First-principles data

compound; symmetry; method; remark; average electron effective mass [mₑ]
FrRuF6; R-3; DFT (PBEsol); doubtful; 5.22
Ba2I3Br; P-4m2; r2SCAN+D3(BJ); doubtful; 0.66
GaAl4As4Sb; Imm2; DFT (PBEsol); -; 0.12
BiAsTa2O8; P-1; DFT (PBEsol); -; 1.38